Task: estimate the scalar-relativistic MP2 result for a pair of neutral Fe and Ba atoms in vacuum (unrestricted formalism, lowest electronic state obtained) (remark: less sure, as one determinant describes the pair poorly; unlike r2SCAN's).
Answer: number of excess majority-spin electrons at a distance of 2 Å 4 and number of excess majority-spin electrons at a distance of 2.2 Å 4

Q: What does scalar-relativistic Hartree-Fock give for a pair of neutral He and Tc atoms in vacuum (unrestricted formalism, lowest electronic state obtained) (remark: unlike r2SCAN's)?
A: The number of excess majority-spin electrons at a distance of 0.07 Å is 3, the number of excess majority-spin electrons at a distance of 1.4 Å is 5 and the number of excess majority-spin electrons at a distance of 1.5 Å is 5.

Task: estimate the scalar-relativistic ωB97M-V result for a pair of neutral Ru and Cd atoms in vacuum (unrestricted formalism, lowest electronic state obtained) (remark: unlike r2SCAN's).
Answer: number of excess majority-spin electrons at a distance of 0.8 Å 0.00, number of excess majority-spin electrons at a distance of 1.6 Å 0.00, number of excess majority-spin electrons at a distance of 2.2 Å 2 and number of excess majority-spin electrons at a distance of 2.4 Å 2

Task: estimate the scalar-relativistic LDA result for a pair of neutral P and Y atoms in vacuum (unrestricted formalism, lowest electronic state obtained) (remark: unlike r2SCAN's).
Answer: number of excess majority-spin electrons at a distance of 1.3 Å 0.00 and number of excess majority-spin electrons at a distance of 1.4 Å 0.00

Q: What does scalar-relativistic r²SCAN give for a pair of neutral Rb and Hf atoms in vacuum (unrestricted formalism, lowest electronic state obtained)?
A: The number of excess majority-spin electrons at a distance of 0.8 Å is 1, the number of excess majority-spin electrons at a distance of 0.9 Å is 1, the number of excess majority-spin electrons at a distance of 1 Å is 1, the number of excess majority-spin electrons at a distance of 1.1 Å is 1, the number of excess majority-spin electrons at a distance of 1.2 Å is 1 and the number of excess majority-spin electrons at a distance of 1.3 Å is 3.

Q: What does scalar-relativistic MP2 give for a pair of neutral O and Sr atoms in vacuum (unrestricted formalism, lowest electronic state obtained) (remark: unlike r2SCAN's)?
A: The number of excess majority-spin electrons at a distance of 0.35 Å is 0.00 and the number of excess majority-spin electrons at a distance of 0.5 Å is 0.00.

Task: estimate the scalar-relativistic MP2 result for a pair of neutral Sr and Y atoms in vacuum (unrestricted formalism, lowest electronic state obtained) (remark: less sure, as one determinant describes the pair poorly; unlike r2SCAN's).
Answer: number of excess majority-spin electrons at a distance of 2 Å 1, number of excess majority-spin electrons at a distance of 2.4 Å 1 and number of excess majority-spin electrons at a distance of 2.8 Å 3

Task: estimate the scalar-relativistic ωB97M-V result for a pair of neutral In and Cs atoms in vacuum (unrestricted formalism, lowest electronic state obtained) (remark: unlike r2SCAN's).
Answer: number of excess majority-spin electrons at a distance of 0.6 Å 2 and number of excess majority-spin electrons at a distance of 0.7 Å 4

Q: What does scalar-relativistic ωB97M-V give for an isolated pair of neutral As and Te atoms (lowest electronic state found, spin-unrestricted) (remark: unlike r2SCAN's)?
A: The number of excess majority-spin electrons at a distance of 0.7 Å is 1.

Task: estimate the scalar-relativistic CCSD(T) result for a pair of neutral F and Nb atoms in vacuum (unrestricted formalism, lowest electronic state obtained) (remark: unlike r2SCAN's).
Answer: number of excess majority-spin electrons at a distance of 0.7 Å 0.00, number of excess majority-spin electrons at a distance of 1.1 Å 2, number of excess majority-spin electrons at a distance of 1.2 Å 2 and number of excess majority-spin electrons at a distance of 1.5 Å 2

Task: estimate the scalar-relativistic r²SCAN result for an isolated pair of neutral Tc and Au atoms (lowest electronic state found, spin-unrestricted).
Answer: number of excess majority-spin electrons at a distance of 0.9 Å 2, number of excess majority-spin electrons at a distance of 1 Å 2, number of excess majority-spin electrons at a distance of 1.1 Å 2, number of excess majority-spin electrons at a distance of 1.2 Å 2, number of excess majority-spin electrons at a distance of 1.3 Å 2 and number of excess majority-spin electrons at a distance of 1.4 Å 2

Q: What does scalar-relativistic r²SCAN give for a pair of neutral O and Pd atoms in vacuum (unrestricted formalism, lowest electronic state obtained)?
A: The number of excess majority-spin electrons at a distance of 0.5 Å is 2, the number of excess majority-spin electrons at a distance of 0.6 Å is 2, the number of excess majority-spin electrons at a distance of 0.7 Å is 2, the number of excess majority-spin electrons at a distance of 0.8 Å is 2, the number of excess majority-spin electrons at a distance of 0.9 Å is 2 and the number of excess majority-spin electrons at a distance of 1 Å is 2.

Task: estimate the scalar-relativistic r²SCAN result for a pair of neutral Mn and Ge atoms in vacuum (unrestricted formalism, lowest electronic state obtained).
Answer: number of excess majority-spin electrons at a distance of 0.6 Å 1, number of excess majority-spin electrons at a distance of 0.7 Å 1, number of excess majority-spin electrons at a distance of 0.8 Å 1, number of excess majority-spin electrons at a distance of 0.9 Å 1, number of excess majority-spin electrons at a distance of 1 Å 1 and number of excess majority-spin electrons at a distance of 1.1 Å 1

Q: What does scalar-relativistic Hartree-Fock give for a pair of neutral Lu and Tl atoms in vacuum (unrestricted formalism, lowest electronic state obtained) (remark: unlike r2SCAN's)?
A: The number of excess majority-spin electrons at a distance of 1 Å is 4, the number of excess majority-spin electrons at a distance of 1.1 Å is 4 and the number of excess majority-spin electrons at a distance of 1.6 Å is 4.

Task: estimate the scalar-relativistic r²SCAN result for a pair of neutral O and Ca atoms in vacuum (unrestricted formalism, lowest electronic state obtained).
Answer: number of excess majority-spin electrons at a distance of 1.1 Å 0.00, number of excess majority-spin electrons at a distance of 1.2 Å 0.00, number of excess majority-spin electrons at a distance of 1.3 Å 0.00, number of excess majority-spin electrons at a distance of 1.4 Å 0.00 and number of excess majority-spin electrons at a distance of 1.5 Å 0.00

Task: estimate the scalar-relativistic Hartree-Fock result for a pair of neutral K and As atoms in vacuum (unrestricted formalism, lowest electronic state obtained) (remark: unlike r2SCAN's).
Answer: number of excess majority-spin electrons at a distance of 0.8 Å 4

Q: What does scalar-relativistic ωB97M-V give for an isolated pair of neutral Rb and Ru atoms (lowest electronic state found, spin-unrestricted) (remark: unlike r2SCAN's)?
A: The number of excess majority-spin electrons at a distance of 0.35 Å is 3 and the number of excess majority-spin electrons at a distance of 2.2 Å is 1.

Task: estimate the scalar-relativistic CCSD(T) result for a pair of neutral Si and Sr atoms in vacuum (unrestricted formalism, lowest electronic state obtained) (remark: unlike r2SCAN's).
Answer: number of excess majority-spin electrons at a distance of 0.7 Å 0.00

Q: What does scalar-relativistic r²SCAN give for an isolated pair of neutral K and Pd atoms (lowest electronic state found, spin-unrestricted)?
A: The number of excess majority-spin electrons at a distance of 0.25 Å is 1, the number of excess majority-spin electrons at a distance of 0.3 Å is 1, the number of excess majority-spin electrons at a distance of 0.35 Å is 3, the number of excess majority-spin electrons at a distance of 0.4 Å is 1, the number of excess majority-spin electrons at a distance of 0.45 Å is 1 and the number of excess majority-spin electrons at a distance of 0.5 Å is 1.

Q: What does scalar-relativistic MP2 give for a pair of neutral N and In atoms in vacuum (unrestricted formalism, lowest electronic state obtained) (remark: unlike r2SCAN's)?
A: The number of excess majority-spin electrons at a distance of 1.6 Å is 0.00.

Q: What does scalar-relativistic Hartree-Fock give for a pair of neutral Li and Na atoms in vacuum (unrestricted formalism, lowest electronic state obtained) (remark: unlike r2SCAN's)?
A: The number of excess majority-spin electrons at a distance of 0.1 Å is 2, the number of excess majority-spin electrons at a distance of 0.125 Å is 2, the number of excess majority-spin electrons at a distance of 0.15 Å is 2 and the number of excess majority-spin electrons at a distance of 0.45 Å is 2.

Task: estimate the scalar-relativistic r²SCAN result for a pair of neutral F and Ar atoms in vacuum (unrestricted formalism, lowest electronic state obtained).
Answer: number of excess majority-spin electrons at a distance of 0.4 Å 1, number of excess majority-spin electrons at a distance of 0.45 Å 1, number of excess majority-spin electrons at a distance of 0.5 Å 1, number of excess majority-spin electrons at a distance of 0.6 Å 1, number of excess majority-spin electrons at a distance of 0.7 Å 1 and number of excess majority-spin electrons at a distance of 0.8 Å 1

Q: What does scalar-relativistic r²SCAN give for an isolated pair of neutral P and Pb atoms (lowest electronic state found, spin-unrestricted)?
A: The number of excess majority-spin electrons at a distance of 0.3 Å is 3, the number of excess majority-spin electrons at a distance of 0.35 Å is 3, the number of excess majority-spin electrons at a distance of 0.4 Å is 3, the number of excess majority-spin electrons at a distance of 0.45 Å is 3, the number of excess majority-spin electrons at a distance of 0.5 Å is 3 and the number of excess majority-spin electrons at a distance of 0.6 Å is 1.

Task: estimate the scalar-relativistic LDA result for a pair of neutral Cl and Ba atoms in vacuum (unrestricted formalism, lowest electronic state obtained) (remark: unlike r2SCAN's).
Answer: number of excess majority-spin electrons at a distance of 1.1 Å 1 and number of excess majority-spin electrons at a distance of 1.3 Å 1